## 2×1-reconstructed Si(100) surface with each dimer atom capped by a single hydrogen atom, reaction Si-H* + Y(MeCp)3 → Si-Y(MeCp)2* + MeCpH (ligand exchange on a hydrogen-ended surface), cell area 1.18 nm²
rev-vdW-DF2//r²SCAN+rVV10 results
remark: not checked against measurements
activation barrier (from the adsorbed state): 0.97 eV
transition-state energy (relative to the separated reactants): 0.33 eV
reverse barrier (from the adsorbed products): 0.01 eV
overall barrier (largest rise from any state to a later one, desorption included): 1.37 eV

## Ge(111), with one H on each top Ge atom, etch step (*Ge)SiI3 + HCl(g) → *GeH + SiI3Cl(g) (HCl breaking the last Si-Ge back bond), 1.25 nm² cell
rev-vdW-DF2//r²SCAN+rVV10 results
remark: r2SCAN+rVV10 missed its lab check on barriers
activation barrier (from the adsorbed state): 1.83 eV
transition-state energy (relative to the separated reactants): 1.59 eV
reverse barrier (from the adsorbed products): 2.03 eV
overall barrier (largest rise from any state to a later one, desorption included): 1.83 eV

## α-cristobalite SiO$_{2}$(101) at a single-silanol coverage of 4.9 groups/nm², etch step (*NH)SiF2(CH3) + HCl(g) → *NH2 + SiClF2(CH3)(g) (HCl breaking the last Si-N back bond), cell area 1.63 nm²
HSE06-D3(BJ)//r²SCAN+rVV10 results
remark: r2SCAN+rVV10 missed its lab check on barriers; a higher saddle may lie on the way; the saddle covers only a later part of the step
activation barrier (from the adsorbed state): 0.45 eV
transition-state energy (relative to the separated reactants): 0.09 eV
overall barrier (largest rise from any state to a later one, desorption included): 0.52 eV

## amorphous Si$_{3}$N$_{4}$ substrate covered with NH$_{2}$ at 4.3 per nm² and NH at 4.3 per nm², etch step (*N)Si(OH)3 + H2O(g) + H2O(g) → *NH + H2O(g) + Si(OH)4(g) (H2O breaking the last Si-N back bond, with a second H2O as the proton's relay; once the site has reacted with 2 H2O), initial coordination shell of the reacting Si: 3 O at 1.63, 1.64 and 1.64 Å plus 1 N at 1.71 Å, scissile bond 1.71 Å, supercell area 1.16 nm²
RPBE//r²SCAN+rVV10 results
remark: r2SCAN+rVV10 missed its lab check on barriers; its edge-sharing tetrahedra may be unusually reactive; one patch of a glass that a learned potential made; one site of one small amorphous model; the surface is metastable, as it has a lower form
activation barrier (from the adsorbed state): 1.83 eV
transition-state energy (relative to the separated reactants): 1.62 eV
reverse barrier (from the adsorbed products): 2.05 eV
overall barrier (largest rise from any state to a later one, desorption included): 1.83 eV